## monoclinic HfO2, Zr(Hf)–O(i) pair
PBE0 results
binding energy for (Zr(Hf)-O(i))[2+] formed from Zr(Hf)[0] + O(i)[2+] (positive means attraction): 0.04 eV
binding energy for (Zr(Hf)-O(i))[0] formed from Zr(Hf)[0] + O(i)[0] (positive means attraction): 0.06 eV
binding energy for (Zr(Hf)-O(i))[2−] formed from Zr(Hf)[0] + O(i)[2−] (positive means attraction): 0.07 eV